compound & case & method & result \\
\hline
encounter complex in the gas-phase protolytic reaction of WOCl4 with CH3CH2OH yielding WO(CH3CH2O)Cl3 and HCl & singlet & ωB97X-D3(BJ) & molar entropy at 298 K and 1 bar referenced to the isolated reactants -155.0 J/(mol K); Hirshfeld fragment charge (first reactant) -0.18 e \\
product-side complex on the gas-phase ligand-exchange pathway from TaF5 + SiCl(CH3)3 to TaClF4 + SiF(CH3)3 & singlet & ωB97X-D3(BJ) & molar entropy at 298 K and 1 bar referenced to the isolated reactants -151.2 J/(mol K); Hirshfeld fragment charge (first reactant) -0.13 e \\
product-side complex on the gas-phase ligand-exchange pathway from MoO2I2 + Al(C2H5)3 to MoO2(C2H5)I + Al(C2H5)2I & singlet & ωB97X-D3(BJ) & molar entropy at 298 K and 1 bar referenced to the isolated reactants -200.1 J/(mol K); oxygen–aluminum interatomic distance for the additional bond joining the reactants 1.87 angstrom; MBO(O–Al) for the additional bond between reactants 1 and 2 0.61; Hirshfeld fragment charge (first reactant) -0.02 e \\
the reactant complex of the gas-phase oxidative addition IrH(PF3)3 + N2H4 → IrH(NH2)2(PF3)3 & singlet & ωB97X-D3(BJ) & molar entropy at 298 K and 1 bar referenced to the isolated reactants -170.3 J/(mol K); Hirshfeld fragment charge (first reactant) -0.24 e \\
the reactant complex of the gas-phase abstraction Rh(EtCp)(CO)2 + H → Rh(cyclo[C(CHCH3)CHCHCHCH])(CO)2 + H2 & doublet & ωB97X-D3(BJ) & molar entropy at 298 K and 1 bar referenced to the isolated reactants -88.2 J/(mol K); rhodium–hydrogen interatomic distance for the additional bond joining the reactants 1.56 angstrom; MBO(Rh–H) for the additional bond between reactants 1 and 2 0.84; Hirshfeld fragment charge (first reactant) 0.08 e; sum of atomic spin populations over the first reactant 1.00 \\
product complex of the gas-phase protolysis Rh(Me-amd)(CO)2 + CH3SH → Rh(CH3S)(CO)2 + HMe-amd & singlet; HMe-amd: N,N'-dimethylacetamidine, Me-amd: N,N'-dimethylacetamidinate & ωB97X-D3(BJ) & molar entropy at 298 K and 1 bar referenced to the isolated reactants -162.8 J/(mol K); Hirshfeld fragment charge (first reactant) 0.18 e \\
product-side complex on the gas-phase ligand-exchange pathway from Ti(CH3)Cl3 + Al(C2H5)3 to Ti(C2H5)(CH3)Cl2 + Al(C2H5)2Cl & singlet & ωB97X-D3(BJ) & molar entropy at 298 K and 1 bar referenced to the isolated reactants -179.0 J/(mol K); chlorine–aluminum interatomic distance for the additional bond joining the reactants 2.28 angstrom; MBO(Cl–Al) for the additional bond between reactants 1 and 2 0.61; Hirshfeld fragment charge (first reactant) -0.02 e \\
the product complex of the gas-phase ligand exchange Ru(CH2CHCH2)2(cod) + BH3 → RuH(CH2CHCH2)(cod) + BH2CH2CHCH2 & singlet; cod: 1,5-cyclooctadiene & ωB97X-D3(BJ) & molar entropy at 298 K and 1 bar referenced to the isolated reactants -128.7 J/(mol K); ruthenium–boron interatomic distance for the additional bond joining the reactants 2.22 angstrom; MBO(Ru–B) for the additional bond between reactants 1 and 2 0.42; ruthenium–hydrogen interatomic distance for the additional bond joining the reactants 1.75 angstrom; MBO(Ru–H) for the additional bond between reactants 1 and 2 0.35; Hirshfeld fragment charge (first reactant) 0.17 e \\